First-principles data

| Compound | Symmetry | Case | Functional | Remark | Result |
|---|---|---|---|---|---|
| Ta2Te3 | #12 | r2SCAN-optimized geometry with lattice parameters b < c < a | HSE06 + Boltzmann transport with a constant mean free path | the same calculation in r2SCAN missed its lab check; without dispersion, so weakly bound layers or chains may lie too far apart; so anisotropic that a polycrystal's value can lie far from the mean | ordinary weak-field Hall coefficient at 295 K (negative if electron-like) (averaged over directions) -11.5 ×10⁻¹⁰ m³/C |
| bare molybdenum(110) | - | HfCl4 adsorbed on a full inhibitor layer of aniline (bound by aniline → C6H6N* + ½ H2; 2.6 per nm²), 1.54 nm² surface unit cell | rev-vdW-DF2//r²SCAN+rVV10 | not checked against measurements | molecular adsorption energy (negative if bound) -0.53 eV |
| Ir cluster of 4 atoms on the Si(111) surface, each top Si site bearing a single CH3 | - | lowest-energy 2D structure, lying flat | r²SCAN+rVV10 | - | shortest Ir-Ir distance within the cluster 2.31 Å; shortest distance to a surface H atom 3.02 Å; net Bader charge on the cluster -0.16 e; net Hirshfeld spin moment on the cluster 7.6 μB; adhesion energy against the free cluster frozen in this shape (positive if bound) 0.71 eV |
| one extra H2O molecule (intact or dissociated into two OH groups) in low-density a-InGaZnO4 (5.24 g/cm³) | - | at a site beside a void where it rests at charge 0 as two hydroxyls, with O bonded to In at 2.06 Å, In at 2.09 Å, and O bonded to Zn at 2.02 Å, In at 2.33 Å, In at 2.38 Å | HSE06 | a learned potential made the glass; not checked against measurements, and a related check on crystals missed; one site in one model | energy as two hydroxyls less that as the whole molecule -0.44 eV |
| w-indium nitride | - | Zn_In defect | r²SCAN | - | unpaired electrons (charge 0) 1; unpaired electrons (charge -1) 0.0; local moment on the Zn atom (charge 0, in its PAW sphere) 0.03 μB |
| amorphous SiO2 surface with F at an areal density of 4.1 atoms/nm² | - | surface Si atom (bonded to F and 2 O, and to C of the adsorbate; 1.5 Å below the adsorbate-free surface's top heavy atom) beside reacted AlMe3 (split into C2H6Al (on F and O) and CH3 (on Si)), surface coverage 0.69 nm⁻² | r²SCAN+rVV10 | one small patch, and a learned potential made the glass; the surface is metastable, as it has a lower form; other products may be lower | bond length Si-F 1.60 Å; shortest bond length Si-O 1.63 Å; longest bond length Si-O 1.65 Å; bond length Si-C (to the adsorbate) 1.82 Å |
| ZB gallium arsenide | - | (V_As + V_Ga) complex, charge -2, atom: Ga with 4 As at 2.41 to 2.48 Å, 3.9 Å from the defect | PBEsol ΔSCF on r²SCAN geometries | such values missed their lab check, which had only other elements; one k-point can split like atoms by about 0.3 eV; less sure, as charge may have moved towards the hole | core-level Ga 2p binding-energy shift (relative to the perfect crystal) -0.65 eV |
| monoclinic hafnia | - | Be_Hf defect, charge state -2, Be relaxed off-center, resembling an interstitial–vacancy pair | GGA-PBEsol | - | distance from Be to O (the nearest O among the neighbors of Be and of its starting site) 1.54 Å; stretching force constant between Be and O (the nearest O among the neighbors of Be and of its starting site) 12.2 eV/Å²; distance from Be to O (the 2nd nearest O among the neighbors of Be and of its starting site) 1.55 Å; stretching force constant between Be and O (the 2nd nearest O among the neighbors of Be and of its starting site) 10.4 eV/Å²; distance from Be to O (the 3rd nearest O among the neighbors of Be and of its starting site) 1.59 Å; stretching force constant between Be and O (the 3rd nearest O among the neighbors of Be and of its starting site) 8.0 eV/Å² |